{"compound": "ε-TaN", "space_group": "P-62m", "method": "the Boltzmann equation for a metal (on r2SCAN's electron-phonon coupling, with PBEsol's spin-orbit correction)", "electron mean free path at room temperature [nm]": 32.1, "phonon contribution to the electrical resistivity at room temperature [micro-ohm cm]": 12.14, "ρ(300 K) for 8 nm × 8 nm wire (r2SCAN, SOC-corrected where applicable) [micro-ohm cm]": 31.3, "electron Drude lifetime τD at room temperature from r2SCAN, with spin–orbit correction if any [fs]": 39.4, "r2SCAN electrical resistivity anisotropy ratio (max/min, including any SOC correction)": 1.03, "phonon-limited resistivity at room temperature along the most conductive direction (r2SCAN, with any spin-orbit correction) [micro-ohm cm]": 12.04, "expt.": "resistivity 128 μΩ cm (ε)"}
{"compound": "α-ThSi2-type LaGe₂", "space_group": "I4₁/amd", "method": "phonons alone in PBEsol, at 300 K", "electron mean free path at room temperature [nm]": 5.0}
{"compound": "Cr3Si-type Zr₃Hg", "method": "the Boltzmann equation for a metal (on r2SCAN's electron-phonon coupling, with PBEsol's spin-orbit correction)", "electron mean free path at room temperature [nm]": 6.8, "phonon contribution to the electrical resistivity at room temperature [micro-ohm cm]": 30.99, "ρ(300 K) for 8 nm × 8 nm wire (r2SCAN, SOC-corrected where applicable) [micro-ohm cm]": 52.5, "electron Drude lifetime τD at room temperature from r2SCAN, with spin–orbit correction if any [fs]": 13.5, "r2SCAN electrical resistivity anisotropy ratio (max/min, including any SOC correction)": 1.00, "phonon-limited resistivity at room temperature along the most conductive direction (r2SCAN, with any spin-orbit correction) [micro-ohm cm]": 30.99}
{"compound": "A15 V₃As", "space_group": "Pm-3n", "method": "phonons alone in PBEsol, at 300 K", "electron mean free path at room temperature [nm]": 4.3}
{"compound": "CsCl-type DyAl", "method": "phonons alone in PBEsol, at 300 K", "electron mean free path at room temperature [nm]": 10.3}
{"compound": "SrAu₃Ga₄", "space_group": "P4/mmm", "method": "the Boltzmann equation for a metal (on r2SCAN's electron-phonon coupling, with PBEsol's spin-orbit correction)", "electron mean free path at room temperature [nm]": 6.78, "phonon-limited electrical resistivity at room temperature (r2SCAN, including any spin-orbit correction) [micro-ohm cm]": 21.15, "ρ(300 K) for 8 nm × 8 nm wire (r2SCAN, SOC-corrected where applicable) [micro-ohm cm]": 27.4, "electron Drude lifetime τD at room temperature from r2SCAN, with spin–orbit correction if any [fs]": 7.2, "r2SCAN electrical resistivity anisotropy ratio (max/min, including any SOC correction)": 2.60, "phonon-limited resistivity at room temperature along the most conductive direction (r2SCAN, with any spin-orbit correction) [micro-ohm cm]": 16.81}
{"compound": "211 MAX phase V₂AlC", "method": "phonons alone in PBEsol, at 300 K", "electron mean free path at room temperature [nm]": 8.1}
{"compound": "Ca₂Pd₂In", "space_group": "C2/c", "method": "phonons alone in r2SCAN, at 300 K", "electron mean free path at room temperature [nm]": 17.8, "phonon-limited electrical resistivity at room temperature (r2SCAN, including any spin-orbit correction) [micro-ohm cm]": 20.05}
{"compound": "Y4ThN5", "space_group": "I4/m", "method": "the Boltzmann equation for a metal (on r2SCAN's electron-phonon coupling, with PBEsol's spin-orbit correction)", "electron mean free path at room temperature [nm]": 13.6, "phonon contribution to the electrical resistivity at room temperature [micro-ohm cm]": 18.02, "ρ(300 K) for 8 nm × 8 nm wire (r2SCAN, SOC-corrected where applicable) [micro-ohm cm]": 40.3, "electron Drude lifetime τD at room temperature from r2SCAN, with spin–orbit correction if any [fs]": 16.4, "r2SCAN electrical resistivity anisotropy ratio (max/min, including any SOC correction)": 1.03, "phonon-limited resistivity at room temperature along the most conductive direction (r2SCAN, with any spin-orbit correction) [micro-ohm cm]": 17.63}
{"compound": "ZrNbB3", "space_group": "Cmcm", "method": "phonons alone in PBEsol, at 300 K", "electron mean free path at room temperature [nm]": 25.2}
{"compound": "PdGe₂", "space_group": "Pnnm", "method": "phonons alone in r2SCAN, at 300 K", "electron mean free path at room temperature [nm]": 7.5, "phonon contribution to the electrical resistivity at room temperature [micro-ohm cm]": 19.64}
{"compound": "Hf₂CuSi₄", "space_group": "Cmcm", "method": "phonons alone in r2SCAN, at 300 K", "electron mean free path at room temperature [nm]": 10.2}
{"compound": "HoPt", "space_group": "Cmcm", "method": "phonons alone in PBEsol, at 300 K", "electron mean free path at room temperature [nm]": 9.0}
{"compound": "Ta₃B₂", "space_group": "P4/mbm", "method": "the Boltzmann equation for a metal (on r2SCAN's electron-phonon coupling, with PBEsol's spin-orbit correction)", "electron mean free path at room temperature [nm]": 16.9, "phonon contribution to the electrical resistivity at room temperature [micro-ohm cm]": 9.81, "ρ(300 K) for 8 nm × 8 nm wire (r2SCAN, SOC-corrected where applicable) [micro-ohm cm]": 20.5, "electron Drude lifetime τD at room temperature from r2SCAN, with spin–orbit correction if any [fs]": 23.8, "r2SCAN electrical resistivity anisotropy ratio (max/min, including any SOC correction)": 1.77, "phonon-limited resistivity at room temperature along the most conductive direction (r2SCAN, with any spin-orbit correction) [micro-ohm cm]": 6.98}
{"compound": "cubic Laves phase CaPd₂", "method": "phonons alone in PBEsol, at 300 K", "electron mean free path at room temperature [nm]": 8.0}
{"compound": "LiCu2Ga4", "space_group": "P4/mmm", "method": "phonons alone in PBEsol, at 300 K", "electron mean free path at room temperature [nm]": 12.9}